Calculated properties

According to PBE0-D3(BJ)/SMD//B3LYP-D4 with no outer waters, the aqueous equilibrium [Mn(H2O)6]²⁺ + Cl⁻ ⇌ [MnCl(H2O)5]⁺ + H2O (remark: the same calculation in ωB97M-V/SMD missed its lab check; the method's mean absolute error on like measurements is 8.8 log units) has a log10 of the complex formation constant at 25 °C of 8.7.
At the LC-ωPBE-D3(BJ)/SMD//B3LYP-D4 with no outer waters level, the aqueous equilibrium [Zn(C3H4N2)(H2O)5]²⁺ + C3H4N2 ⇌ [Zn(C3H4N2)2(H2O)4]²⁺ + H2O (ligand, in any protonation state: pyrazole) (remark: the same calculation in ωB97M-V/SMD missed its lab check; the method's mean absolute error on like measurements is 8.8 log units) shows a log10 of the complex formation constant at 25 °C of 2.5.
At the ωB97M-V/C-PCM//B3LYP-D4 with no outer waters level, the displacement of 3 H2O from [Sr(H2O)9]²⁺(aq) by C2O4²⁻(aq) to form [Sr(C2O4)(H2O)6](aq) (ligand, in any protonation state: oxalate) (remark: the same calculation in ωB97M-V/SMD missed its lab check) shows a log10 of the complex formation constant at 25 °C of 9.6.
According to PBE0-D3(BJ)/SMD//B3LYP-D4 with no outer waters, the formation of [Bi(C3H4N2)(H2O)7]³⁺ from [Bi(H2O)8]³⁺ and C3H4N2 in water with loss of H2O (ligand, in any protonation state: pyrazole) (remark: the same calculation in ωB97M-V/SMD missed its lab check; the method's mean absolute error on like measurements is 8.8 log units) has a log10 of the complex formation constant at 25 °C of 1.6.
According to PBE0-D3(BJ)/SMD//B3LYP-D4 with no outer waters, the aqueous complexation reaction [La(H2O)9]³⁺ + H2PO4⁻ = [La(H2PO4)(H2O)8]²⁺ + H2O (ligand, in any protonation state: phosphate) (remark: the same calculation in ωB97M-V/SMD missed its lab check; the method's mean absolute error on like measurements is 8.8 log units) has a log10 of the complex formation constant at 25 °C of 4.6.
At the ωB97M-V/SMD//B3LYP-D4 with 12 explicit outer waters level, the reaction [CoF3(H2O)3]⁻ + F⁻ ⇌ [CoF4(H2O)2]²⁻ + H2O in aqueous solution (remark: this method missed its lab check; the method's mean absolute error on like measurements is 1.8 log units) shows a log10 of the complex formation constant at 25 °C of -6.7 and a standard Gibbs free energy of reaction at 25 °C of 38.0 kJ/mol.
At the ωB97M-V/SMD//B3LYP-D4 with 12 explicit outer waters level, the aqueous equilibrium [Ni(H2O)6]²⁺ + C2H4O7P2⁴⁻ ⇌ [Ni(C2H4O7P2)(H2O)4]²⁻ + 2 H2O (ligand, in any protonation state: 1-hydroxyethane-1,1-diphosphonate) (remark: this method missed its lab check; the method's mean absolute error on like measurements is 1.8 log units) shows a log10 of the complex formation constant at 25 °C of 12.8 and a standard Gibbs free energy of reaction at 25 °C of -73.3 kJ/mol.
At the r2SCAN-D4/SMD//B3LYP-D4 with 12 explicit outer waters level, the formation of [In(NH3)4(H2O)2]³⁺ from [In(NH3)3(H2O)3]³⁺ and NH3 in water with loss of H2O (remark: the same calculation in ωB97M-V/SMD missed its lab check; the method's mean absolute error on like measurements is 1.9 log units) shows a log10 of the complex formation constant at 25 °C of 3.5.
At the LC-ωPBE-D3(BJ)/SMD//B3LYP-D4 with no outer waters level, the formation of [Ga(CH5N)(H2O)5]³⁺ from [Ga(H2O)6]³⁺ and CH5N in water with loss of H2O (ligand, in any protonation state: methylamine) (remark: the same calculation in ωB97M-V/SMD missed its lab check; the method's mean absolute error on like measurements is 8.8 log units) shows a log10 of the complex formation constant at 25 °C of 7.7.
At the LC-ωPBE-D3(BJ)/SMD//B3LYP-D4 with no outer waters level, the formation of [Ru(NH3)6]³⁺ from [Ru(NH3)5(H2O)]³⁺ and NH3 in water with loss of H2O (remark: the same calculation in ωB97M-V/SMD missed its lab check; the method's mean absolute error on like measurements is 8.8 log units) shows a log10 of the complex formation constant at 25 °C of 8.6.
At the PBE0-D3(BJ)/SMD//B3LYP-D4 with no outer waters level, the formation of [Fe(C5H5N)(H2O)5]³⁺ from [Fe(H2O)6]³⁺ and C5H5N in water with loss of H2O (ligand, in any protonation state: pyridine) (remark: the same calculation in ωB97M-V/SMD missed its lab check; the method's mean absolute error on like measurements is 8.8 log units) shows a log10 of the complex formation constant at 25 °C of 4.1.
According to r2SCAN-D4/SMD//B3LYP-D4 with 12 explicit outer waters, complex formation in aqueous solution according to [Cu(H2O)4]⁺ + C4H13N3 ⇄ [Cu(C4H13N3)(H2O)]⁺ + 3 H2O (ligand, in any protonation state: diethylenetriamine) (remark: the same calculation in ωB97M-V/SMD missed its lab check; the method's mean absolute error on like measurements is 1.9 log units) has a log10 of the complex formation constant at 25 °C of 10.7.
At the r2SCAN-D4/SMD//B3LYP-D4 with no outer waters level, the aqueous equilibrium [Ru(H2O)6]³⁺ + C2H4NO2⁻ ⇌ [Ru(C2H4NO2)(H2O)4]²⁺ + 2 H2O (ligand, in any protonation state: acetohydroxamate) (remark: the same calculation in ωB97M-V/SMD missed its lab check; the method's mean absolute error on like measurements is 8.8 log units) shows a log10 of the complex formation constant at 25 °C of 35.7.
According to LC-ωPBE-D3(BJ)/SMD//B3LYP-D4 with no outer waters, the ligand-exchange equilibrium [Cu(H2O)6]²⁺ + NH3 ⇌ [Cu(NH3)(H2O)4]²⁺ + 2 H2O in water (remark: the same calculation in ωB97M-V/SMD missed its lab check; the method's mean absolute error on like measurements is 8.8 log units) has a log10 of the complex formation constant at 25 °C of 9.8.
At the ωB97M-V/C-PCM//B3LYP-D4 with no outer waters level, the formation of [Co(C2H4NO2)(H2O)4]⁺ from [Co(H2O)6]²⁺ and C2H4NO2⁻ with release of 2 H2O in aqueous solution (ligand, in any protonation state: glycinate) (remark: the same calculation in ωB97M-V/SMD missed its lab check) shows a log10 of the complex formation constant at 25 °C of 17.4.
At the ωB97M-V/C-PCM//B3LYP-D4 with no outer waters level, the complex formation step CeF4(H2O)4 + F⁻ ⇄ CeF5(H2O)2⁻ + 2 H2O in aqueous medium (remark: the same calculation in ωB97M-V/SMD missed its lab check) shows a log10 of the complex formation constant at 25 °C of 18.3.